{"formula": "CuAgSiSSe2", "sg": "P21", "xc": "PBEsol", "average electron effective mass [mₑ]": 0.13}
{"formula": "tetragonal AcZn₂VN₄", "sg": "I4̄2m", "xc": "r2SCAN+SOC", "average electron effective mass [mₑ]": 0.92}